Calculated properties

[v2-sregTM] PdIn2 [I4/mcm], (100) surface, 9.8 Å film: average DOS within approximately ±0.2 eV of the Fermi level = 0.385 states/eV per atom